Computed values

r2SCAN+rVV10 predicts that hexagonal LiO(10-12) covered by cubic YSe(100) (remark: this method failed a lab check: work of separation) has a W_sep of 4.91 J/m2.
r2SCAN+rVV10 with HSE06 band edges predicts that a vertical WSeS/MoSSe heterostructure of monolayers (remark: this method failed a lab check: barrier for holes) has a hole barrier from MoSSe into WSeS of 0.296 eV.